Calculated properties

Formula, System, Functional, Remark, "ETS − EIS, with the reactants adsorbed separately as the initial state [eV]"
reaction Ir(MeCp)(cod)* + O* → Ir(cod)* + cyclo[C(CH3)(O)CHCHCHCH]* on Ir(111) precovered with 5.0 O per nm², "1.61 nm² cell, cod: 1,5-cyclooctadiene", rev-vdW-DF2, "this method missed its lab check on clean surfaces' barriers; the barrier may be too high, as the path starts above the reactants' lowest state; the path may rise further; only an estimate, as no saddle converged", 2.36
the reaction MoO2(acac)2* + O* → MoO2(CH3C(O)CC(CH3)O)(acac)* + OH* on Mo(110) precovered with 4.6 O per nm², "1.75 nm² cell, acac: acetylacetonate", optB88-vdW//rev-vdW-DF2, the same calculation in rev-vdW-DF2 missed its lab check on clean surfaces' barriers, 1.36
surface reaction RhH(CO)4(ads) + H(ads) → Rh(CO)4(ads) + H2(ads) on Rh(111) bearing 9.9 preadsorbed H per nm², 1.01 nm² of surface per periodic cell, RPBE//rev-vdW-DF2, "an adsorbed state may be short-lived; it may split as it lands; the path may rise further; only an estimate, as no saddle converged", 0.58